In3Al2P2As3 (Imm2) by HISS → computed smallest direct gap 1.868 eV
(010)-oriented CuHgO2 surface (C2/m), slab thickness = 4.5 Å by HSE06 → largest spin moment on one atom 0.304 μB
Ca2Cu4GeAs3 (P-4m2), neutral vacancy on the arsenic sublattice (V_As) (5-fold site), 30-atom cell, μi = μi(pure element) by r2SCAN → formation energy 3.00 eV
Cd5Zn2Se3Te4 (R3m), antimony dopant on a selenium site (Sb_Se) (site 2 of 3), substituted fraction x = 1/9 by r2SCAN → lattice constant a 4.422 Å, lattice constant c 76.29 Å, mean distance from the doped site to its 4 nearest neighbours 2.703 Å, change in volume per atom 0.843 %